Calculated properties

Within DD-PBE0 on HSE06 geometries, Cu on Ti's site in rutile TiO2 (P42/mnm) (charge 0, spin 3/2, about C1 symmetry) (remark: a lower, rearranged state exists) is found to have a N↑ − N↓ summed over all Cu atoms of 1.02 electrons, a N↑ − N↓ summed over all O atoms of 1.99 electrons and a N↑ − N↓ summed over all Ti atoms of -0.02 electrons.